Simulation summary

## the aqueous reaction HF + GeH(OH)(GeH3)2 → H2 + GeF(OH)(GeH3)2, undissociated molecules at 1 mol/L in pure water, no explicit solvent
LC-ωPBE-D3(BJ)/SMD//B3LYP-D4 results
remark: checked against only a few measurements; the continuum hydrates HF too weakly
Gibbs free energy of reaction at 25 °C: -46.2 kJ mol⁻¹

## reaction in water with HCl and Ta(O)(OH)<sub>2</sub>(NHTa(O)(OH)<sub>2</sub>) as reactants and Ta(O)(OH)<sub>2</sub>(NH<sub>2</sub>) and Ta(O)Cl(OH)<sub>2</sub> as products, undissociated solutes at 1 mol L⁻¹ in pure water, no explicit solvent molecules
r2SCAN-D4/SMD//B3LYP-D4 results
remark: checked against only a few measurements
Gibbs free energy of reaction at 25 °C: -67.9 kJ mol⁻¹